Computed values

When an In atom (bonded to 6 O at 2.12 to 2.31 Å) in amorphous In-Ga-Zn oxide (In:Ga:Zn = 2:1:2) (defect-free, quenched sample 6) is calculated with r²SCAN (remark: such values missed their lab check, which had only other elements; a learned potential made the glass), the ¹¹⁵In quadrupolar coupling constant C_Q is -95 MHz and the quadrupole asymmetry parameter η is 0.41.
When an In atom (with a share of the trapped electrons; neighbours O at 2.09, 2.16, 2.33 and 2.50 Å; nearest metal In at 2.88 Å; 5.89 Å from the defect) at interstitial H (charge -1; as a hydroxyl; nearest metals In at 2.4 Å, In at 2.7 Å, In at 2.8 Å, Ga at 2.9 Å and In at 3.4 Å) in amorphous oxide with a metal composition of In:Ga:Zn = 10:1:1 is calculated with LAK on r2SCAN geometries (remark: such values missed their lab check, which had only other elements; a learned potential made the glass; the structure isn't a minimum in HSE06; it may ionize in a larger cell; metals trap two of the electrons, and in HSE06 such forms are almost never as stable as charge +1; includes a lasting rearrangement of the glass; the sign means little, as η is near 1), the ¹¹⁵In quadrupolar coupling constant C_Q is 329 MHz and the quadrupole asymmetry parameter η is 0.96.
We ran r²SCAN on an In atom (bonded to 5 O; to 4 O without the defect; 3.82 Å from the defect) at interstitial H (charge -1; as H on metal; nearest metals Ga at 1.7 Å, Ga at 1.9 Å, Ga at 2.8 Å, Ga at 2.9 Å and In at 3.3 Å) in amorphous In-Ga-Zn oxide (In:Ga:Zn = 3:2:1) (remark: such values missed their lab check, which had only other elements; a learned potential made the glass; usually not the lowest form at this charge) and found that its ¹¹⁵In quadrupolar coupling constant C_Q is -267 MHz and its quadrupole asymmetry parameter η is 0.61.
We ran HSE06 on r2SCAN geometries on an In atom (bonded to 5 O; 3.93 Å from the defect) at an O vacancy with one H 4.3 Å away (charge -1; as H on metal; the missing O was bonded to 1 In and 2 Ga; the metals nearest to the vacant site are Ga at 1.6 Å, Ga at 1.7 Å, In at 1.8 Å, Ga at 2.7 Å and Ga at 4.2 Å) in In-Ga-O in the amorphous phase (In:Ga at. ratio 1:1) (remark: such values missed their lab check, which had only other elements; a learned potential made the glass; metals trap two of the electrons, and in HSE06 such forms are almost never as stable as charge +1; the sign means little, as η is near 1) and found that its ¹¹⁵In quadrupolar coupling constant C_Q is 201 MHz.